1. interstitial O near the orthorhombic HfO2(100)/amorphous SiO2 interface, 5.6 Å into the orthorhombic HfO2 from interface 2, bonded to 3 Hf + 1 O at charge 0, bonded to 3 Hf at charge -2: DFT (r2SCAN) (remark: one site in one model; shallow levels aren't counted) stable charge with the Fermi level at the VBM of orthorhombic HfO2 0.00 e, stable charge with the Fermi level at the CBM of orthorhombic HfO2 -2 e